First-principles data

Calculations on tetragonal Ta13Zn14S15 (P-4m2) (wavelength: 555, thickness: 200) with r2SCAN, from the optical spectrum yield a plasma energy of the free electrons of 1.92 eV.
Calculations on trigonal Ti5Sc2Ge2N10 (P-3m1) with r2SCAN+rVV10, from the optical spectrum yield a plasma energy of the free electrons of 3.38 eV.
With r2SCAN, from the optical spectrum, we obtain for orthorhombic AlMgBi2La2Sr5O9 (Cmmm) a plasma energy of the free electrons of 3.43 eV.
Calculations on orthorhombic La6Sr21O26 (Immm) with r2SCAN, from the optical spectrum yield a plasma energy of the free electrons of 1.96 eV.